With rev-vdW-DF2, we obtain for a sheet of r-BN (R3m) (3 layers) (remark: doubtful) a VBM depth below vacuum of 5.8 eV.

Calculations on an atomically thin sheet of ordered Mg$_{0.5}$Cd$_{0.5}$ClBr (Cm) (2-layer-thick film) with PBE+D3(BJ) (remark: doubtful) yield a VBM depth below vacuum of 7.2 eV.

Calculations on the (11$\bar{2}$0) surface plane of In$_3$As$_2$Sb (P3m1) (film 4.4 angstroms in thickness) with DFT (PBE) yield a VBM depth below vacuum of 4.8 eV.

Calculations on the (100) surface plane of ordered Sn$_{0.5}$Si$_{0.5}$O$_2$ (I$\bar{4}$) (film 7.9 angstroms in thickness) with DFT (PBE) yield a VBM depth below vacuum of 8.3 eV.

With RPBE, we obtain for the (11$\bar{2}$0) surface plane of ordered HgSe$_{0.5}$Te$_{0.5}$ (R3m) (film 4.6 angstroms in thickness) a VBM depth below vacuum of 5.0 eV.

With WC, we obtain for a thin film exposing the (0001) face of Rh$_2$S$_3$ (thickness ≈ 8 Å) a VBM depth below vacuum of 5.2 eV.

With r2SCAN meta-GGA, we obtain for the (11$\bar{2}$0) surface plane of Cd$_2$ZnSTe$_2$ (P3m1) (film 8.6 angstroms in thickness) a VBM depth below vacuum of 5.6 eV.

With DFT (PBE), we obtain for the (111) surface plane of C (Fd$\bar{3}$m) (H-passivated thin film, t = 10.3 Å) a VBM depth below vacuum of 3.5 eV.

Calculations on the (110) surface plane of NaCl-type BaS (film 11.4 angstroms in thickness) with DFT (PBE) yield a VBM depth below vacuum of 3.7 eV. Measurements on BaS (cubic, Fm-3m) find an ionisation energy of 4.9 eV (298 K, photoelectric threshold).

Calculations on the (100) surface plane of ordered Ga$_{0.6}$Al$_{0.4}$As (Imm2) (film 6.1 angstroms in thickness) with DFT (PBE) yield a VBM depth below vacuum of 5.2 eV.

Calculations on an atomically thin sheet of HfSeS (P3m1) (2-layer-thick film) with LAK yield a VBM depth below vacuum of 6.1 eV.

Calculations on the (11$\bar{2}$0) surface plane of ferroelectric LiNbO$_3$ (film 7.7 angstroms in thickness) with HSE06@PBE yield a VBM depth below vacuum of 8.3 eV.

With DFT-LDA, we obtain for an atomically thin sheet of Sb$_2$Se$_3$ a VBM depth below vacuum of 5.2 eV.

With HSE06@PBE, we obtain for the (110) surface plane of cubic InP (F$\bar{4}$3m) (film 16.9 angstroms in thickness) a VBM depth below vacuum of 5.6 eV. Experiment gives it an ionisation energy of 5.77 eV (single crystal, (110) face, 1x1 surface).

With r2SCAN meta-GGA, we obtain for the (001) surface plane of stishovite (SiO$_2$) (film 4.0 angstroms in thickness) a VBM depth below vacuum of 7.2 eV. Experiment gives SiO2 (amorphous) an ionisation energy of 9.4 eV.

Calculations on the (100) surface plane of LiBGeO$_4$ (I$\bar{4}$) (film 11.4 angstroms in thickness) with DFT-LDA yield a VBM depth below vacuum of 7.5 eV.